Calculated properties

VTl3S4 in I-43m, #217, temperature: 600, doping: 21 by scattering in proportion to the density of states in r2SCAN with spin-orbit coupling → Seebeck coefficient with 10²¹ electrons per cm³ at 600 K, with scattering in proportion to the density of states -178 μV/K, Seebeck coefficient with 10²¹ holes per cm³ at 600 K, with scattering in proportion to the density of states 175 μV/K
γ-PdCl2, temperature: 600, doping: 21 by scattering in proportion to the density of states in r2SCAN with spin-orbit coupling → Seebeck coefficient with 10²¹ electrons per cm³ at 600 K, with scattering in proportion to the density of states -32 μV/K, Seebeck coefficient with 10²¹ holes per cm³ at 600 K, with scattering in proportion to the density of states 38 μV/K
KSe in P63/mmc, temperature: 600, doping: 21 by scattering in proportion to the density of states in r2SCAN with spin-orbit coupling → Seebeck coefficient with 10²¹ electrons per cm³ at 600 K, with scattering in proportion to the density of states -13 μV/K, Seebeck coefficient with 10²¹ holes per cm³ at 600 K, with scattering in proportion to the density of states 13 μV/K
TiLi3RbSe4 in P-43m, #215, temperature: 600, doping: 21 by scattering in proportion to the density of states in r2SCAN with spin-orbit coupling → Seebeck coefficient with 10²¹ electrons per cm³ at 600 K, with scattering in proportion to the density of states -117 μV/K, Seebeck coefficient with 10²¹ holes per cm³ at 600 K, with scattering in proportion to the density of states 152 μV/K